Calculated properties

| formula | space group | method | electronic part of the relative permittivity at the r²SCAN level |
|---|---|---|---|
| ZnHgSe2 | I-42d, No. 122 | r2SCAN | 8.96 |
| CsTeO2F | P21/c, No. 14 | r2SCAN | 2.90 |
| Cu2Li4AsP | Pmn21, No. 31 | r2SCAN | 8.45 |
| Al4GaNa8HSi6BO26F | P1, No. 1 | r2SCAN | 2.25 |
| MgBaCs2H6 | Fm-3m, No. 225 | r2SCAN | 3.50 |
| V7ScO19 | R-3, No. 148 | r2SCAN | 2.79 |
| AlLaN2 | Pna21, No. 33 | r2SCAN | 6.32 |
| MgZn3TeS3 | P3m1 | r2SCAN | 5.57 |
| PKU-5 (Al4B6O15) | - | r2SCAN | 2.59 |
| Cu2GaAlO4 | R-3m | r2SCAN | 5.36 |
| Ga7Zn3Ge3N13 | P63, No. 173 | r2SCAN | 5.61 |
| CaBi2S4 | R-3m | r2SCAN | 8.44 |
| LaSmO2I2 | Pmma | r2SCAN | 4.29 |
| W3Al2Li2TeO16 | P1, No. 1 | r2SCAN | 4.22 |
| AlZr3Ti5WO20 | P-1 | r2SCAN | 5.81 |
| Ba3Hf3O12B2 | P-62m, No. 189 | r2SCAN | 3.65 |